First-principles data

the attack of HF(aq) that breaks the Si–N bond of Si(NH2)2F-NHSiH3 (a cluster representing silicon nitride) (1 further explicit water, etchant at 1 mol/L, associative path) was studied in ωB97M-V/SMD//B3LYP-D4 (remark: this method missed its lab check), where its electronic energy of the product complex relative to the separated reactants equals -143.0 kJ/mol. Within rev-vdW-DF2, free-standing 2H-phase WSe2 monolayer with one Se atom replaced by CH3 is found to have a most stable charge with Fermi level in mid gap of 1 e. Within ωB97M-V without VV10//ωB97X-D3(BJ), gaseous Mo(PhEt)2 (name: bis(ethylbenzene)molybdenum) (remark: not checked against measurements) is found to have a mean static electronic polarizability of 32.6 Å³. Within rev-vdW-DF2, CH2NC_ad → CHNC_ad + H_ad on δ-Ni2Si (100) (Ni-terminated, axes b < a < c) (remark: this method missed its lab check) is found to have an activation barrier from the adsorbed reactant of 0.74 eV. Within rev-vdW-DF2//r2SCAN+rVV10, C2H6 adsorbed on bare GaN(10-10) (coverage 1.01 per nm², intact) (remark: not checked against measurements) is found to have an adsorption energy (negative if bound) of -0.31 eV. Within r2SCAN with semicore states, the 99 O atoms in a-InGaZnO (In:Ga:Zn = 2:1:1) (defect-free, quenched sample 5) (remark: such values missed their lab check; a learned potential made the glass) is found to have a mean size of the quadrupole coupling C_Q of ¹⁷O (over all) of 3.79 MHz, a mean size of the quadrupole coupling C_Q of ¹⁷O (over the 56 bonded to 3 metals) of 4.79 MHz and a mean size of the quadrupole coupling C_Q of ¹⁷O (over the 42 bonded to 4 metals) of 2.41 MHz. Within optB88-vdW//rev-vdW-DF2, the reaction CH3NH2* → CH3NH* + H* on Si-terminated MnP-type RhSi(011) (axes b < a < c) (remark: not checked against measurements) is found to have a reaction energy (each species adsorbed separately) of -0.01 eV. Within transition-state theory on optB88-vdW//r2SCAN+rVV10, (cyclopentadienyl)tris(dimethylamido)hafnium adsorbed on a full inhibitor layer of HCOOH (bound by HCOOH → CHO2* + ½ H2; 7.4 per nm²) on bare tungsten(110) (1.48 nm² cell) (remark: not checked against measurements; with estimated vibrations) is found to have a log10 of the rate constant of molecular desorption in s⁻¹ (150 °C) of 11.2.